formula & symmetry & method & result \\
\hline
AgHgGaBr4 & I-4 & r²SCAN + spin-orbit coupling & valence-band spin splitting 0.00 meV; spin splitting Δ$_{CB}$ 25 meV \\
double perovskite NaLa$_{2}$TaO$_{6}$ & - & r²SCAN + spin-orbit coupling & valence-band spin splitting 0.00 meV; valence-band spin-splitting strength α$_{v}$ 0.00 eV Å; spin splitting Δ$_{CB}$ 0.00 meV; conduction-band spin-splitting constant α 0.00 eV Å \\
C$_{18}$H$_{15}$BrO$_{3}$ & P2$_{1}$ & r²SCAN + spin-orbit coupling & valence-band spin splitting 0.00 meV; spin splitting Δ$_{CB}$ 0.00 meV \\
Sr$_{5}$As$_{3}$F & I4/mcm & r²SCAN + spin-orbit coupling & valence-band spin splitting 0.00 meV; valence-band spin-splitting strength α$_{v}$ 0.00 eV Å; spin splitting Δ$_{CB}$ 0.00 meV; conduction-band spin-splitting constant α 0.00 eV Å \\
barium yttrium oxide & Fd$\bar{3}$m & r²SCAN + spin-orbit coupling & valence-band spin splitting 0.00 meV; valence-band spin-splitting strength α$_{v}$ 0.00 eV Å; spin splitting Δ$_{CB}$ 0.00 meV; conduction-band spin-splitting constant α 0.00 eV Å \\
Ba3WN4 & Pbca & r²SCAN + spin-orbit coupling & valence-band spin splitting 0.00 meV; valence-band spin-splitting strength α$_{v}$ 0.00 eV Å; spin splitting Δ$_{CB}$ 0.00 meV; conduction-band spin-splitting constant α 0.00 eV Å \\
Ag$_{2}$TiGeO$_{5}$ & Cmc2$_{1}$ & r²SCAN + spin-orbit coupling & valence-band spin splitting 47 meV; spin splitting Δ$_{CB}$ 0.00 meV \\
HfCl$_{2}$F$_{2}$ & P2/c & r²SCAN + spin-orbit coupling & valence-band spin splitting 0.00 meV; valence-band spin-splitting strength α$_{v}$ 0.00 eV Å; spin splitting Δ$_{CB}$ 0.00 meV; conduction-band spin-splitting constant α 0.00 eV Å \\